DFT results

PBEsol ΔSCF on r²SCAN+rVV10 geometries gives an F atom (in F5Mo; bonded to Mo; one of 3 alike) of reacted MoF6 (split into F5MoO (with O from the slab, on Ti) and F (on Ti)) on hydroxylated anatase TiO2 (001) facet with 4.7 singly coordinated OH groups per nm² (areal coverage of 0.78 per square nanometer) (remark: its lab check passed, but had no case like this; the real surface's full reconstruction is left out; other products may be lower; less sure, as electrons probably drifted into a level that the hole pulls down) a core-level F 1s binding energy (from the vacuum level of the adsorbate-free surface, calibrated to one measured line) of 691.39 eV.